DFT results

pyrite-type HAlO2, O-site N (NO), 1 in every 16 substituted; SevenNet-0 (machine-learned potential); substitution energy: 4.89 eV
trigonal Sb3TeSe2 [P-3m1, No. 164], Te-site S (STe), 1 in every 8 substituted; DFT (LDA) (remark: doubtful: it includes the strain energy of another functional's geometry); substitution energy: -0.19 eV